r2SCAN+rVV10 predicts that C4H8BrNO2 (P212121) has an average Bader volume of C of 7.1 Å³, an average Bader volume of H of 5.0 Å³, an average Bader volume of O of 16.2 Å³, an average Bader volume of N of 12.9 Å³ and an average Bader volume of Br of 40.6 Å³.